Calculated properties

rhombohedral PbBi₂TiO₆ in R3 ((0001)-plane biaxial strain: +2%) was studied in DFT (LDA), where its conduction-band effective mass equals 0.82 m_0.